Computed values

| formula | symmetry | system | functional | remark | result |
|---|---|---|---|---|---|
| gas-phase dissociative electron attachment e⁻ + MoCp(OH)2 → Mo(OH)2⁻ + Cp | - | - | CCSD(T)//ωB97X-D3(BJ) | not checked against measurements; a ground state's spin is unsure | thermodynamic threshold energy at 0 K 2.80 eV |
| Ir(111) surface with a 1/4 ML (2×2) oxygen overlayer in fcc hollow sites | - | F atom (bonded to Ta, and to Ir of the surface; one of 2 alike) of intact adsorbed TaF5, θ = 0.98 nm⁻² | PBEsol ΔSCF on r2SCAN+rVV10 geometries | not checked against measurements; a bond of the surface opens | ΔEB(F 1s) + Φ(adsorbate-free surface), relative to the average over 5 F bonded to Ta in gaseous TaF5 -3.66 eV |
| HfC | #225 | W(Hf) | r2SCAN meta-GGA | - | partial charge on tungsten from Bader analysis 1.82 e; W site moment, m(W) 0 μ_B; Ω_rel -5.9 Å^3; nearest W–C separation 2.24 Å |
| In on S's site in free-standing monolayer 1T-SnS2 | - | - | HSE06 hybrid DFT | a further charge may be stable | favoured charge state q for EF in the middle of the gap 1 e; stable charge state, max. 1 e; q_min (stable charge states) -1 e |
| hydroxylated monoclinic HfO2(-111), with 2.3 terminal OH and 2.3 bridging OH per nm² | - | C atom (in C3H7AlO; bonded to H, O and 2 C) of the adsorbed product of the step O-H* + O-AlMe(OiPr)* → (O)2Al(OiPr)* + CH4 (earlier: AlMe2(OiPr) monomer binds at O-H and loses Me as CH4), coverage 0.76 per nm² | PBEsol ΔSCF on r2SCAN+rVV10 geometries | its lab check passed, but had no case like this; the product may have lower forms | binding energy Eb of the carbon 1s level with respect to the vacuum level of the surface without adsorbates (calibrated to one measured line) 291.47 eV |
| Ge(100)-(2×1), with one H on each dimer atom, after replacing 4.7 H per nm² by F | - | removal of one surface atom as GeF(g), 1.28 nm² cell | r2SCAN+rVV10 | not checked against measurements; an upper bound | E_removal (easiest site found, any ligands from the surface) 4.45 eV |
| amorphous oxide with a metal composition of In:Ga:Zn = 3:2:1 | - | Zn atom (bonded to 6 O; 3.59 Å from the defect) at interstitial H (charge -1; as H on metal; nearest metals In at 1.8 Å, In at 2.2 Å, Zn at 2.8 Å, In at 3.2 Å and Ga at 3.4 Å) | r2SCAN meta-GGA | not checked against measurements; a learned potential made the glass; usually not the lowest form at this charge; without the cell's charged background, about 0.2 eV higher per unit of positive charge; with the core hole its sign may differ | Zn 1s BE shift (initial state only) vs. mean Zn BE of the defect-free film -0.19 eV; initial-state contribution to the Zn 1s binding energy shift, referenced to the same atom with no defect present -0.14 eV |
| reaction of H3O⁺(aq) with the SiGe model cluster GeH3-SiH3 that hydrolyzes the Ge–Si bond | - | reactants plus 3 explicit H2O, etchant conc. 1 M, direct non-adduct route | r2SCAN-D4/SMD//B3LYP-D4 | this method missed its lab check | Gibbs free energy of the reactant complex relative to the separated reactants at 25 °C 33.1 kJ mol⁻¹; Gibbs energy at 25 °C of the activated complex (formation of Ge–O, rupture of Ge–Si, 2 hydrogen transfers) taking the separated reactants as zero 187.7 kJ mol⁻¹; ΔG(separated reactants → product complex) at 25 °C 31.9 kJ mol⁻¹ |
| SiH(NMe2)3 adsorbed on Si(100)-(2×1), with one F on each dimer atom | - | coverage 0.85 per nm², intact | rev-vdW-DF2//r2SCAN+rVV10 | not checked against measurements | binding energy to the surface (negative if bound) -0.52 eV |
| the reaction Al(CH3)3* → Al(CH3)2* + CH3* on Al/Rh-terminated RhAl(110) precovered with 11.9 F per nm² | - | 1.01 nm² cell | harmonic transition-state theory on optB88-vdW//rev-vdW-DF2 | the same calculation in rev-vdW-DF2 missed its lab check on clean surfaces' barriers; the surface itself rearranges; the layer rearranges into a lower form than its reference; an adsorbed state may be short-lived; it may split as it lands; the layer has a lower arrangement that the search missed; the saddle has no imaginary mode on a rigid slab; counts from the reactant's rearranged layer; may include a further rebuilding of the surface; may be too fast, as any rise to the separated fragments isn't counted | base-10 logarithm of the forward reaction rate constant in s⁻¹ at 200 °C 12.6; base-10 logarithm of the forward reaction rate constant in s⁻¹ at 300 °C 12.6; base-10 logarithm of the forward reaction rate constant in s⁻¹ at 400 °C 12.5 |
| W in fcc Rh (at the Σ3 (112)[1-10] STGB) | - | replacing Rh, 5.65 solute atoms per nm² | PBEsol + Landauer transport | the same calculation in r2SCAN missed its lab check on pure metals' clean boundaries; the solute hardly binds there; the solute's site lies off the boundary plane; may not be converged | solute contribution to the specific grain boundary resistance 0.201 fΩ m²; RA 0.587 fΩ m²; 1 − T̄ (T̄ = mean electron transmission probability) 57.4 %; Landauer conductance per unit cross-sectional area 0.9784 ×10¹⁵ S/m² |
| cubic In2O3 | - | Os(In), charge +1, spin 1, on the In site with 6 O at a mean 2.18 Å, about Ci symmetry, nucleus: O with 1 Os at 2.05 Å and 3 In at 2.19 to 2.26 Å, 2.05 Å from the atom with the most spin, mean of 2 alike | HSE06 hybrid DFT | - | smallest-magnitude principal value of the ¹⁷O hyperfine tensor 1.75 MHz; ¹⁷O principal hyperfine coupling constant (middle by magnitude) 4.04 MHz; ¹⁷O HFC principal value Aii (greatest in magnitude) -4.77 MHz; core correction A1c to the ¹⁷O Fermi-contact hyperfine coupling 1.00 MHz |
| wurtzite ZnO | P63mc | interstitial Ni, charge +2, 2 unpaired electrons, no free-carrier scattering, 1e20 defects/cm³, averaged over directions | r2SCAN + T-matrix and Boltzmann transport | this method missed its lab check on dopants that give free carriers; the defect's scattering is probably a little low; leaves out scattering by the defect's spin or reorientation | phonon thermal conductivity at 300 K including only the defect's force-constant perturbation and not its mass 29.3 W/mK |
| cubic GaP | - | Sn(P), charge 0, spin 1/2, about C1 symmetry, nucleus: Sn with 4 Ga at 2.52 to 2.66 Å, part of the defect and with the most spin | DD-PBE0 on HSE06 geometries | the isotropic part lacks core polarization | isotropic component of the tin-119 hyperfine tensor 204 MHz; ¹¹⁹Sn dipolar hyperfine coupling T (A∥ = a_iso + 2T) -292 MHz |
| initially bare ZrN(100), after adsorbing 19.1 Cl per nm² | - | reaction 1/2 Cl2(g) → Cl(surface), 0.84 nm² cell | RPBE//r2SCAN+rVV10 | not checked against measurements; a rebuilt layer, which a real surface needn't reach; its electronic state is in doubt; the slab may be too thin | average reaction energy from zero to this coverage -1.74 eV; mean energy change of the reaction on going from 14.3 nm⁻² to this coverage -1.30 eV |
| single Ti adatom on clean InAs(110) | - | - | r2SCAN+rVV10 | the adatom is metastable, as it's lower once it enters or rearranges the surface; it lies within the top layers, so is no ordinary adatom; functionals disagree on its spin | adatom–As bond length (shortest) at the most stable site 2.61 Å; vertical distance above the outermost atom of the clean surface, at the minimum-energy site -0.13 Å; Bader charge at the lowest-energy site 1.15 e; adatom local spin magnetic moment, magnitude, by Hirshfeld analysis at the energetically most favourable site 1.54 μ_B |